DFT results

compound & symmetry & system & theory & workfunction [eV] & experiment \\
\hline
B4 Rh5 Sr2(133) surface & Fmmm, #69 & - & r2SCAN meta-GGA & 3.44 & - \\
MnCo2Ga4 & P4/mmm & (101) surface & r2SCAN meta-GGA & 4.28 & - \\
As1 Ca1 P2(1$\bar{1}$0) surface & P$\bar{1}$, #2 & - & r2SCAN meta-GGA & 4.94 & - \\
Ni1 Sn1 Tm1(101) surface & Pnma, #62 & no spin & r2SCAN meta-GGA & 3.38 & - \\
B2 ScAl(210) surface & - & - & r2SCAN meta-GGA & 3.62 & - \\
C40 TaSi2 & P6422 & (20-21) surface & r2SCAN meta-GGA & 4.43 & TaSi2 (P6222): work function = 4.71 eV (298 K) \\
La1 Mg2 Ni1(130) surface & Cmcm, #63 & no spin & r2SCAN+rVV10 & 3.31 & - \\
thiospinel copper thiochromite(310) surface & - & - & r2SCAN meta-GGA & 5.75 & - \\
Ta2V3B6 & Cmmm & (101) surface & r2SCAN meta-GGA & 4.45 & - \\
α-diniobium carbide(100) surface & Pnma, #62 & - & r2SCAN meta-GGA & 3.35 & - \\
La2Rh5B4 & Fmmm & (010) surface & r2SCAN meta-GGA & 2.71 & - \\
xifengite (Fe$_5$Si$_3$) & - & (10$\bar{1}$1) facet & r2SCAN meta-GGA & 4.54 & - \\
Hf2 N3 Y2(01$\bar{1}$8) surface & R$\bar{3}$m, #166 & - & r2SCAN meta-GGA & 2.67 & - \\
Fe4 Ni5 Zn1(001) surface & Pmmm, #47 & - & r2SCAN meta-GGA & 4.53 & - \\
B4 Ir5 La2(012) surface & Fmmm, #69 & - & r2SCAN meta-GGA & 3.60 & - \\
B4 Mn2 V1(015) surface & Immm, #71 & - & r2SCAN meta-GGA & 4.56 & - \\
MnPt5 & Cmmm & (010) surface & r2SCAN meta-GGA & 5.49 & - \\
MnP-type iron monophosphide(210) surface & Pnma, #62 & - & r2SCAN meta-GGA & 4.88 & - \\
MnSiB & P21/m & (100) surface & r2SCAN meta-GGA & 3.77 & - \\
Co1 Hf1 Si3(101) surface & Cmmm, #65 & no spin & r2SCAN meta-GGA & 4.30 & - \\
As1 Fe1 Ta1(111) surface & Pnma, #62 & - & r2SCAN meta-GGA & 4.31 & - \\
Ge4 Lu3 Mn4(121) surface & Immm, #71 & - & r2SCAN meta-GGA & 3.99 & - \\
La2PtSi3 & P6/mmm & (20-21) surface & r2SCAN meta-GGA & 3.45 & - \\
Hf1 Ru2 Ti1(102) surface & P4/mmm, #123 & - & r2SCAN meta-GGA & 4.42 & - \\
titanium tritelluride(101) surface & P2$_1$/m, #11 & - & r2SCAN+rVV10 & 4.65 & - \\
As4 Cu6 Sr1(105) surface & I4/mmm, #139 & - & r2SCAN meta-GGA & 4.47 & - \\
Fe1 Ge1 Mn1(10$\bar{1}$2) surface & P$\bar{3}$m1, #164 & - & r2SCAN meta-GGA & 4.43 & - \\
Au5 Cd1 Sc6(010) surface & Cmmm, #65 & - & r2SCAN meta-GGA & 3.67 & - \\
Fe13 Ge2(100) surface & P$\bar{1}$, #2 & - & DFT (PBEsol) & 4.50 & - \\
As1 Co1 Hf2(111) surface & P2$_1$/m, #11 & - & r2SCAN meta-GGA & 4.03 & - \\
Be1 Sc2 Si1(100) surface & P2$_1$/m, #11 & - & r2SCAN meta-GGA & 3.13 & - \\
Al2 Mn1 Ni1(103) surface & P4/mmm, #123 & - & r2SCAN meta-GGA & 4.41 & - \\